amorphous InGaZnO4 (a-InGaZnO4), O atom (bonded to 2 In and 1 Ga at 1.88 to 2.22 Å), pristine structure from quench run 1
functional: LAK on r2SCAN geometries
remark: such values missed their lab check; a learned potential made the glass
C_Q (e²qQ/h) of ¹⁷O: 3.90 MHz